{"compound": "hexagonal chromium disilicide(101̄0)", "system": "terminated by a half-occupied layer of Cr over 2 Si, from the bulk band edges", "method": "DFT (r2SCAN)", "ionization potential (IP) [eV]": 4.0}
{"compound": "LaCu₇O₁₂(110)", "space_group": "Im3̄", "system": "terminated by 2 O over Cu₄O₂, from the bulk band edges", "method": "hybrid DFT (HSE06)", "ionization potential (IP) [eV]": 7.5}
{"compound": "Ba₂SiTe₂S₂(101̄)", "space_group": "P2₁/m", "system": "terminated by Ba over Te, from the bulk band edges", "method": "hybrid DFT (HSE06)", "ionization potential (IP) [eV]": 4.4}
{"compound": "ordered Ba₀.₇₅Ca₀.₂₅O(100)", "space_group": "Amm2", "system": "terminated by BaCaO₂ over Ba₂O₂, from the bulk band edges", "method": "hybrid DFT (HSE06)", "ionization potential (IP) [eV]": 4.1}